BaPbHf$_2$O$_6$ (barium lead hafnium oxide) [Imm2], O-site N (site 1 of 3), 1/18 substitution
functional: TASK
total spin magnetic moment of the cell: 0.998 Bohr magnetons
maximum local spin moment: 0.552 Bohr magnetons